Simulation summary

formula	space group	system	functional	computed bandgap energy [eV]
Au2Al	-	(110) film, t ≈ 10 Å, outermost Au atoms replaced with Hg	HSE	0.0
Ag6Cu	R-3m	(11-20) surface, 5.7 Å thick	HSE	0.0
TlSbF6	C2/m	(100) surface, 11.4 Å film	GGA-PBEsol	4.0
Zr2NiZn3	P6_3/mmc	(10-10) surface, 4.4 Å thick	HISS	0.0
MgZn2N2	P-3m1	-	HSE	1.5
Ni7Zn3	C2/m	(110) surface, 10.3 Å film	HSE	0.0
In4AlPAs4	I-4m2	-	GGA-PBEsol	0.2
TaCu2Al	P4/mmm	(110) surface, 10.1 Å film	TM	0.0